Calculated properties

| formula | symmetry | system | method | remark | result |
|---|---|---|---|---|---|
| adsorbed NH₂ on amorphous InGaZnO₄ at an OH coverage of 6.9 groups per nm² | - | coverage 0.86 × 10¹⁴ cm⁻², molecular state | r2SCAN+rVV10 | not checked against measurements; one small patch, and a learned potential made the glass; the surface is metastable, as it has a lower form; a bond of the surface opens | adsorption energy (negative if bound) -0.99 eV |
| SrNi2P2 | I4/mmm | r2SCAN structure | r2SCAN + SOC | - | average carrier speed at the Fermi level 5.26 ×10⁵ m/s |
| Au | Fm-3m | interstitial N | r²SCAN | not checked against measurements | relative formation energy of N (most stable site = 0) 0.00 eV |
| B_i at the (011) twin boundary in MnP-type NiSi | - | solute concentration at the boundary of 1 atom/0.66 nm² | r²SCAN | not checked against measurements | solute-induced change in the work of separation per solute atom in the Rice-Wang model, lowest-energy site on either fracture surface (negative = embrittling) -0.94 eV; change in the Griffith work of interfacial separation due to the solute (most stable site on either fracture surface) -0.23 J/m^2; E(solute at its most stable site on either fracture surface) − E(solute on an interstitial site in bulk NiSi) -1.44 eV |
| amorphous hydrogenated silicon nitride (SiN:H) with 20 atomic percent hydrogen (simulation cell Si₄₄N₆₂H₂₆) | - | reaction Si-N + H2S → Si-SH + H-N of one molecule with one Si-N bond, at one 1.79 Å bond picked for a low transition state, for a low product and as typical, with the attacked Si bonded to 1 H and 3 N, and the leaving N to 1 H and 2 Si at angles of 109° and 136° to the bond | rev-vdW-DF2 on r2SCAN+rVV10 geometries | barely checked against measurements; the glass is a bond-switching model; probably about 0.2 eV too low, to judge by coupled cluster on molecules; includes a lasting rearrangement of the glass | E_TS (vs. free gas + empty glass) 0.20 eV |
| aqueous reaction of water with the GeO₂ model cluster GeCl₂(OH)-OGeH₃ that breaks the Ge–O bond | - | associative mechanism, in pure water, 3 extra water molecules treated explicitly | LC-ωPBE-D3(BJ)/SMD//B3LYP-D4 | this method missed its lab check; the change with temperature is unreliable | log10 of the Eyring rate constant per bond (s⁻¹) in pure water at 80 °C 6.6; log10 of the Eyring rate constant per bond (s⁻¹) in pure water at 160 °C 6.3 |
| amorphous SiO₂ surface at a coverage of 4.1 F atoms per nm² | - | O atom (in Cl3MoO; bonded to Mo) of reacted MoOCl4 (split into Cl3MoO (on O) and Cl (on Si)), 0.69 nm⁻² coverage | r2SCAN on r2SCAN+rVV10 geometries | one small patch, and a learned potential made the glass; the surface is metastable, as it has a lower form; other products may be lower | O Bader charge (ground state) -0.65 e; O Bader charge (core-hole state, incl. hole charge) -0.44 e; adsorbate's uptake of Bader electrons in response to core ionisation (overstates the charge transfer) 0.22 |
| Hf₂Pd | I4/mmm | - | r2SCAN + Boltzmann transport with electron-phonon scattering | this method missed its lab check on Hall coefficients for a constant mean free path | ordinary R_H (B ∥ a, B → 0, 295 K) 3.01 ×10⁻¹⁰ m³/C; R_H (ordinary, B → 0, B ∥ c, T = 295 K, negative if electron-like) -3.01 ×10⁻¹⁰ m³/C; low-field ordinary Hall constant at 295 K, averaged over field directions (positive if hole-like) 1.00 ×10⁻¹⁰ m³/C; Hall mobility μ_H limited by electron-phonon scattering (T = 295 K, from orientationally averaged quantities) 6.0 cm2/V·s |
| bare copper(111) | - | reaction RuCp2 → C10H9Ru* + H* (by C-H scission; RuCp2 = bis(cyclopentadienyl)ruthenium) at a full inhibitor layer of butylphosphonic acid (bound by BuPO3H2 → PC4H10O3* + ½ H2; 5.4 per nm²), less one molecule per cell,, in-plane cell area 1.48 nm², pressure of the gas 10 Pa | transition-state theory on r2SCAN+rVV10 | not checked against measurements; a higher saddle may lie on the way; an unconfirmed saddle; the inhibitors move aside, over an unknown barrier; the reference layer relaxed to a lower form; with estimated vibrations | Arrhenius activation energy at 250 °C, relative to the adsorbed state 3.33 eV; log10 of the frequency factor for reaction of the adsorbed molecule in s⁻¹ at 250 °C 12.7; log10 of the rate constant from the adsorbed state in s⁻¹ at 250 °C -19.4; log10 of the backward rate constant (s⁻¹) at 250 °C 6.3; base-10 logarithm of the reactive sticking coefficient, 250 °C -31.9 |
| a-Ta₂O₅ with a surface OH coverage of 4.7 per nm² | - | reaction O-H* + Ru(C6H6)(chd) → O-Ru(chd)(C6H6·H)* (Ru(C6H6)(chd) = (benzene)(1,3-cyclohexadiene)ruthenium), 1.27 nm² surface unit cell | ωB97M-V//r2SCAN+rVV10 | r2SCAN+rVV10 missed its lab check on barriers; a lower path may exist; one patch of a glass that a learned potential made; the slab has a lower form | activation energy E_a referenced to the adsorbed state 1.74 eV; energy of the transition state with respect to the separated reactants 0.37 eV |
| polar orthorhombic (Pca21) ZrO2 with Sc on 6.25% of the cation sites and Nb on 6.25% of the cation sites | - | stress-free, one quasi-random Zr28Sc2Nb2O64 cell, single domain, axis 1 the long one and 3 along the polarization as counted from fluorite | r²SCAN | not checked against measurements | second-order elastic constant C44 84 GPa; second-order elastic constant C55 80 GPa; second-order elastic constant C66 118 GPa |
| first transition state in the aqueous cleavage of the Si-Si bond of Si(SiH3)2F-SiH3 (a cluster model of silicon) by HF | - | 3 further explicit waters, etchant at 1 mol/L, associative path; at this point: Si-F forms and H transfer | ωB97M-V/SMD//B3LYP-D4 | - | Wiberg bond order (WBO) of the silicon–silicon bond to the leaving group 0.97; IAO-derived charge of the silicon center 0.57 e; intrinsic atomic orbital (IAO) charge of the departing silicon 0.39 e; Wiberg bond index of the forming Si–F bond 0.14 |
| gaseous Mo(CO)4(N2) | - | name: tetracarbonyl(dinitrogen)molybdenum | PBE0-D3(BJ)//ωB97X-D3(BJ) | not checked against measurements | first adiabatic ionization energy 8.11 eV; E(neutral) − E(anion) with both at the neutral equilibrium geometry 1.62 eV; adiabatic electron affinity E_ea 1.84 eV; vertical electron detachment energy of the anion 2.00 eV |
| Rh₃Te₄ | C2/m | structure optimized with r2SCAN, axes chosen so that a > c > b | HSE06 + Boltzmann transport with a constant mean free path | not checked against measurements | transverse ordinary magnetoresistance Δρ/ρ_0 (three-axis mean, B × mean free path = 100 T·nm) 1.3 %; transverse ordinary magnetoresistance Δρ/ρ_0 (three-axis mean, B × mean free path = 1000 T·nm) 37 %; three-axis-averaged longitudinal orbital magnetoresistance at Bλ = 100 T·nm 0.98 %; three-axis-averaged longitudinal orbital magnetoresistance at Bλ = 1000 T·nm 29 % |
| coherent epitaxial Ru layer on an fcc Co(111) substrate | - | 2-ML overlayer | r2SCAN+rVV10 | - | Φ 5.34 eV; nearest-neighbor distance from the first layer to substrate Co 2.58 Å; net Bader charge per atom of the first layer -0.03 e; unsigned Hirshfeld spin moment per atom in the outermost layer 0.15 Bohr magnetons; surface-layer d-band centre with respect to the Fermi level -1.94 eV |
| [Mn(NH₂OH)(OH)(H₂O)₄]⁺ in aqueous solution | - | octahedral, sextet, ligand bound by 1 amine N, protonated at O on N; ligand, in any protonation state: hydroxylamine | ωB97M-V/SMD//B3LYP-D4 with 12 explicit outer waters | - | combined IAO charge of all outer-sphere H2O molecules 0.18 e |
| c-BN | - | Si_N center, charge state +2, 3 unpaired electrons, free-carrier scattering neglected, defect concentration 1 × 10²⁰ cm⁻³ | r2SCAN + T-matrix and Boltzmann transport | this method missed its lab check on dopants that give free carriers; the defect's scattering is probably a little low; leaves out scattering by the defect's spin or reorientation | lattice thermal conductivity κ_L at 300 K for a boundary mean free path of 20 nm 53.9 W m⁻¹ K⁻¹; lattice thermal conductivity κ_L at 300 K for a boundary mean free path of 100 nm 128 W m⁻¹ K⁻¹; lattice thermal conductivity κ_L at 300 K for a boundary mean free path of 1000 nm 243 W m⁻¹ K⁻¹ |
| surface step SiH₂OH(ads) → SiHOH(ads) + H(ads) on CsCl-structured RuSi(110) with mixed Ru/Si termination | - | - | r2SCAN+rVV10//rev-vdW-DF2 | the same calculation in rev-vdW-DF2 missed its lab check | activation barrier relative to the adsorbed reactant 0.61 eV |
| CuAu-ordered GaAlAs₂ | P-4m2 | Co_Al center, ordered phase of the alloy | HSE | may be too deep; less sure for a partly filled d or f shell; this method missed its lab check | acceptor level (0/-) above E_v 0.24 eV; acceptor level (0/-) below E_c 1.60 eV |
| gas-phase dissociative ionization e⁻ + MeNHNH2 → NHMe⁺ (rearranged) + NH2 + 2 e⁻ | - | parent molecule: methylhydrazine | PBE0-D3(BJ)//ωB97X-D3(BJ) | - | thermochemical onset at 0 K 8.72 eV |
| gaseous CF3Cl | - | name: chlorotrifluoromethane | ωB97M-V without VV10//ωB97X-D3(BJ) | - | total dipole moment 0.49 D; rotationally averaged electronic polarisability in the static limit 4.74 Å³ |
| the gas-phase reaction Al(iPr-amd)I2 → Al(CH3)I2 + CH3CH(CH3)NCNCH(CH3)CH3 | - | iPr-amd: N,N'-diisopropylacetamidinate | optB88-vdW//PBE0-D3(BJ) | the same calculation in ωB97M-V missed its lab check on main-group barriers; the saddle lies below the separated products; a bond opens before this saddle, over an unknown barrier | activation enthalpy of an individual reaction step at 298 K 228.8 kJ/mol |
| a-Al₂O₃/a-SiO₂ stack | - | Si atom (bonded to 3 O at 1.64 to 1.72 Å and 1 Al at 2.58 Å; 1.3 Å from the defect's centre; 0.2 Å into the amorphous SiO2 from the interface) at an O vacancy (charge 0; 0.5 Å into the amorphous SiO2 from the interface) in a stack | r2SCAN ΔSCF on HSE06 geometries | atoms' shifts narrowly missed their lab check; one small model of the interface; the frozen core made Si's shifts 12% too large in test molecules | Si 2p binding energy shift with respect to the same atom without the defect -0.70 eV |
| In₂O₃ in the amorphous state | - | In atom (bonded to 5 O; 3.12 Å from the defect) at interstitial H (charge -1; as H on metal; nearest metals In at 1.8 Å, In at 2.0 Å, In at 3.1 Å, In at 3.4 Å and In at 3.4 Å) | LAK on r2SCAN geometries | such values missed their lab check, which had only other elements; a learned potential made the glass; usually not the lowest form at this charge; includes a lasting rearrangement of the glass | ¹¹⁵In NQCC (C_Q) 235 MHz |